DFT results

[r²SCAN] rhombohedral Pt2Nb4N3 (space group R-3m): volumetric mass density = 11.81 g/cm^3, atomization energy per atom = 6.72 eV/atom, total DOS at the Fermi energy = 0.552 per eV per atom
[r²SCAN] monoclinic Ba5SrMg2Si4O16 (space group C2/m): volumetric mass density = 5.04 g/cm^3, E_hull (compound itself excluded from the hull) = 35 meV/atom, atomization energy per atom = 6.03 eV/atom
[r²SCAN] orthorhombic PdPtCdBi (space group Cmcm): volumetric mass density = 13.32 g/cm^3, E_hull (compound itself excluded from the hull) = 53 meV/atom, atomization energy per atom = 3.60 eV/atom, total DOS at the Fermi energy = 0.37 per eV per atom
[r²SCAN] CeSi (space group Pnma): volumetric mass density = 5.71 g/cm^3, atomization energy per atom = 5.06 eV/atom, total DOS at the Fermi energy = 1.019 per eV per atom; vs experiment: density = 5.694 g/cm³ (X-ray)
[r²SCAN] tetragonal Cu2Cd2O5 (space group P42/m): volumetric mass density = 6.81 g/cm^3, E_hull (compound itself excluded from the hull) = 139 meV/atom, atomization energy per atom = 3.50 eV/atom, total DOS at the Fermi energy = 0.28 per eV per atom
[r2SCAN+rVV10] orthorhombic PbHf2SnSe2S4 (space group Pmn21): volumetric mass density = 6.58 g/cm^3, atomization energy per atom = 5.05 eV/atom
[r2SCAN+rVV10] rhombohedral Bi11Te10Se4Cl6 (space group R-3m): volumetric mass density = 6.75 g/cm^3, E_hull (compound itself excluded from the hull) = 32 meV/atom, atomization energy per atom = 2.85 eV/atom, total DOS at the Fermi energy = 0.18 per eV per atom
[r2SCAN+rVV10] Ba2Mg2CuP3 (space group P63/mmc): volumetric mass density = 4.12 g/cm^3, E_hull (compound itself excluded from the hull) = 8 meV/atom, atomization energy per atom = 3.89 eV/atom
[r2SCAN+U] perovskite CaMoO3: volumetric mass density = 5.10 g/cm^3, E_hull (compound itself excluded from the hull) = 6 meV/atom; vs experiment: density = 5.171 g/cm³ (perovskite type, X-ray cell volume)
[r²SCAN] hexagonal SrNb4O8 (space group P63/mmc), spin polarisation off: volumetric mass density = 5.12 g/cm^3, atomization energy per atom = 6.65 eV/atom, total DOS at the Fermi energy = 0.363 per eV per atom
[r²SCAN] Gd2VO2Se2 (space group R-3m): volumetric mass density = 7.22 g/cm^3, E_hull (compound itself excluded from the hull) = 17 meV/atom, atomization energy per atom = 6.02 eV/atom
[r²SCAN] orthorhombic V3NiO (space group Cmcm), spin polarisation off: volumetric mass density = 6.85 g/cm^3, atomization energy per atom = 5.16 eV/atom, total DOS at the Fermi energy = 0.784 per eV per atom
[r2SCAN+rVV10] Hf2CO2 (space group P-3m1): volumetric mass density = 11.50 g/cm^3, E_hull (compound itself excluded from the hull) = 161 meV/atom, atomization energy per atom = 7.96 eV/atom
[r²SCAN] La15ReO16Se4S8 (space group Pmm2): volumetric mass density = 5.72 g/cm^3, E_hull (compound itself excluded from the hull) = 91 meV/atom, atomization energy per atom = 6.27 eV/atom
[r2SCAN+rVV10] trigonal Hf6C5As2 (space group P-3m1): volumetric mass density = 11.64 g/cm^3, E_hull (compound itself excluded from the hull) = 102 meV/atom, atomization energy per atom = 7.49 eV/atom, total DOS at the Fermi energy = 0.25 per eV per atom
[PBEsol] orthorhombic Ca2Pd2Sb (space group Immm): volumetric mass density = 6.26 g/cm^3, E_hull (compound itself excluded from the hull) = 16 meV/atom, total DOS at the Fermi energy = 0.27 per eV per atom
[r2SCAN+rVV10] Li2ZnGaAlS5 (space group C222): volumetric mass density = 2.88 g/cm^3, E_hull (compound itself excluded from the hull) = 9 meV/atom, atomization energy per atom = 3.96 eV/atom
[r2SCAN+rVV10] Sr3Hg9TeS11 (space group P1): volumetric mass density = 6.76 g/cm^3, E_hull (compound itself excluded from the hull) = 39 meV/atom, atomization energy per atom = 2.79 eV/atom
[r2SCAN+U+rVV10] triclinic Fe6O7 (space group P1): volumetric mass density = 5.30 g/cm^3, E_hull (compound itself excluded from the hull) = 74 meV/atom
[PBEsol] orthorhombic Ag2ZnF4 (space group Pbam): volumetric mass density = 6.55 g/cm^3, E_hull (compound itself excluded from the hull) = 18 meV/atom
[r²SCAN] CsBaH3 (space group Pnma): volumetric mass density = 3.32 g/cm^3, E_hull (compound itself excluded from the hull) = 75 meV/atom, atomization energy per atom = 2.36 eV/atom
[r2SCAN+rVV10] tetragonal Pd29Se4 (space group P-42m): volumetric mass density = 10.56 g/cm^3, E_hull (compound itself excluded from the hull) = 41 meV/atom, atomization energy per atom = 4.30 eV/atom, total DOS at the Fermi energy = 1.03 per eV per atom
[r²SCAN] Sc2AlTe (space group Cmcm): volumetric mass density = 4.37 g/cm^3, E_hull (compound itself excluded from the hull) = 27 meV/atom, atomization energy per atom = 4.36 eV/atom, total DOS at the Fermi energy = 0.67 per eV per atom
[optB86b-vdW] orthorhombic GeS (space group Pnma): volumetric mass density = 4.20 g/cm^3, E_hull (compound itself excluded from the hull) = -77 meV/atom; vs experiment: density = 4.2 g/cm³ (orthorhombic, B16 type)